DFT results

When a ferroelectric Pca2_1 Hf$_{0.5}$Zr$_{0.5}$O$_2$(001) film sandwiched between Mo(110) electrodes under short-circuit conditions (film thickness 8 cation layers, ordered cations, bcc Mo constrained to the film's in-plane lattice, abrupt junctions, one domain, P vs. cubic fluorite, top interface fully La-substituted in its last cation plane and deficient by 1/2 O per cation of that plane, P toward the bottom electrode) is calculated with r²SCAN+rVV10 (remark: not checked against measurements), the Φ$_n$(top interface) − Φ$_n$(stoichiometric top interface) is 0.62 eV.